First-principles data

| Crystal | Symmetry | Case | Theory | E_f(V_O) at the surface [eV] |
|---|---|---|---|---|
| Cs2K2Cd3O5 | P-1 | - | r2SCAN | 2.87 |
| Ba3FeSbO7 | Cmcm | element: O | r2SCAN+U | 3.88 |
| KV4O9 | Pc | - | r2SCAN+U | 3.83 |
| InGa3O6 | P-1 | - | r2SCAN | 4.16 |
| monoclinic HfO2 | - | - | r2SCAN | 6.71 |
| Ba3In2O6 | I4/mmm | - | r2SCAN | 3.96 |
| Fe4Ti2O9 | P1 | element: O | r2SCAN+U | 5.46 |
| Ca3Co2O7 | Cmc21 | - | r2SCAN | 1.27 |
| La2Mo2O7 | Pnnm | - | r2SCAN+U | 3.99 |
| Cd3Ta2O8 | C2/c | - | r2SCAN | 3.72 |
| ilmenite NiTiO3 | R-3 | - | r2SCAN+U | 4.93 |
| LuMoO4 | P-1 | element: O | r2SCAN | 4.36 |
| β-MoO3 | P21/c | - | r2SCAN+U | 2.23 |
| RaSr3Ti4O12 | P4/mmm | - | r2SCAN | 4.83 |
| V2Mo2O11 | R-3m | - | r2SCAN+U | 2.74 |
| La3AlO6 | Cmc21 | - | r2SCAN | 6.19 |
| Ac3CoO6 | Cmc21 | - | r2SCAN+U | 1.43 |
| Ba7Mg2Mn3V2O20 | R-3m | - | r2SCAN+U | 4.97 |
| Ca2WO5 | P21/c | - | r2SCAN | 4.70 |
| MgNi4O8 | R-3m | - | r2SCAN+U | 1.09 |
| CaGeVO4 | Pnma | - | r2SCAN+U | 4.78 |
| Mo2O3 | R-3c | element: O, face: (0 1 2) | r2SCAN+U | 4.84 |
| Zr3SiO8 | I-42m | - | r2SCAN | 5.72 |
| In3VO6 | R-3 | - | r2SCAN+U | 3.13 |